Simulation summary

pristine (101) facet of anatase TiO<sub>2</sub>, Cl atom (bonded to Mo, and to Ti of the surface) of intact adsorbed MoO2Cl2, areal coverage of 0.86 per square nanometer / HSE06 ΔSCF on r2SCAN+rVV10 geometries (remark: its lab check passed, but had no case like this; partly dissociated, with a bond stretched by over 18%) / Cl 2p3/2 XPS binding energy referred to the vacuum level of the surface before adsorption and calibrated to a single measured peak: 203.79 eV
a shorted capacitor of polar (Pca21) Hf0.5Zr0.5O2 (111) between Ru(0001) electrodes, 6 cation planes thick, ordered alloy, hcp Ru strained to fit the film, abrupt single-domain model, polarization counted from cubic fluorite, with Ta in place of all the outermost cations and 1/2 O added for each outermost cation at its top interface, polarized toward the top interface / PBEsol on r2SCAN+rVV10 geometries (remark: the same calculation in HSE06 missed its lab check; the film became distorted at an interface) / n-type SBH (polarization away from the interface): 1.46 eV / n-type Schottky barrier with polarisation pointing towards the interface: 1.10 eV / hole SBH at the interface on the tail side of the polarization vector: 2.54 eV / E<sub>F</sub> − E<sub>V</sub> at the interface that the polarisation points towards: 2.90 eV
Σ43 (335)[1-10] symmetric tilt grain boundary in fcc Al / r2SCAN meta-GGA / minimum Al-Al internuclear distance: 2.67 angstrom
Cu_1 on Pd(111) / transition-state theory on r2SCAN+rVV10 with PBEsol's prefactor (remark: this method missed its lab check on barriers; the slab's magnetism may be an artefact) / k<sub>hop</sub> per path along the easiest direction (T = 25 °C): 1.6e+10 s⁻¹ / k<sub>hop</sub> per path along the easiest direction (T = 100 °C): 4.4e+10 s⁻¹
free pair of neutral aluminum and iodine atoms, lowest-energy state found, classical scattering from the repulsive branch, as a function of c.m. collision energy / scalar-relativistic CCSD(T) (remark: not checked against measurements; less sure, as one determinant describes the pair poorly) / σ<sub>m</sub> at 1000 eV: 1.23 Å² / σ<sub>m</sub> at 3000 eV: 0.578 Å²
a 2-atom Ta cluster on a free monolayer of MoS2, with one top S in 16 missing, lowest form found, unreacted with the surface / DFT (PBEsol) (remark: the same calculation in r2SCAN+rVV10 missed its lab check; rests on an intact structure that is metastable against reacting with the surface; the program warned about an electronic state; the flat form isn't level) / E<sub>form</sub> per atom (vs. bulk metal): 2.50 eV / average energy per atom needed to remove all atoms of the cluster from the surface to vacuum as free atoms: 6.43 eV
InGaZnO<sub>4</sub> (amorphous, low density, 5.53 g/cm³), O atom (bonded to 2 In and 1 Zn; to 3 In and 1 Zn without the defect; 2.65 Å from the defect) at an O vacancy (charge +2; the missing O was bonded to 2 In and 1 Ga; nearest metals In at 2.2 Å, Ga at 2.3 Å, In at 2.4 Å, In at 3.3 Å and Ga at 3.6 Å) / r2SCAN meta-GGA (remark: such values missed their lab check; a learned potential made the glass) / ¹⁷O quadrupolar coupling constant C_Q: 6.71 MHz / asymmetry parameter of the nuclear quadrupole interaction: 0.20
bare Si(100), with buckled dimers (p(2×2)), C atom (bonded to 2 C and N) of intact adsorbed aniline, coverage 0.85 per nm² / HSE06 ΔSCF on r2SCAN+rVV10 geometries (remark: less sure, as electrons probably drifted into a level that the hole pulls down) / C 1s XPS binding energy referred to the vacuum level of the surface before adsorption and calibrated to a single measured peak: 290.92 eV
an isolated pair of neutral Li and Zr atoms, lowest electronic state found, head-on collision, by centre-of-mass energy / scalar-relativistic CCSD(T) (remark: not checked against measurements) / distance of closest approach at 1000 eV: 0.3107 angstrom / distance of closest approach at 3000 eV: 0.1783 angstrom
monoclinic ZrO<sub>2</sub>, carbon–nitrogen defect pair (C<sub>O</sub>–N<sub>O</sub>), minimum-energy configuration at every charge state / DD-r2SCAN (remark: its two charges lie on unlike sites or axes; not checked against measurements) / (2+/+) double donor level above the valence band: 3.65 eV / pressure coefficient of the (+2/+1) transition level relative to the valence band maximum: 6 meV/GPa / pressure dependence of the (+2/+1) level depth below E<sub>C</sub>, d(E<sub>C</sub> − E<sub>T</sub>)/dP: -4 meV/GPa
gas-phase dissociative ionization e⁻ + MoCl3(PMe3) → MoCl3⁺ + PMe3 + 2 e⁻ / B2GP-PLYP-D3(BJ)//ωB97X-D3(BJ) (remark: not checked against measurements; a ground state's spin is unsure) / reaction threshold energy from thermochemistry at 0 K: 10.48 eV
Li-for-Al substitution at the (11-20) 180° domain wall of wurtzite-structure AlN, armchair IDB, q = -2, 1 defect per 107 Å² of wall, rigid planar wall motion / PBEsol on r2SCAN+rVV10 geometries (remark: not checked against measurements) / intrinsic domain-wall motion barrier (no defect) for the same wall area: 1.873 eV